| formula | symmetry | system | method | remark | reciprocal of the direction-averaged inverse hole effective mass [m₀] |
|---|---|---|---|---|---|
| monoclinic hafnium dioxide | P2_1/c | -2.25% biaxial strain in the (001) plane | DFT-PBEsol | doubtful | 3.461 |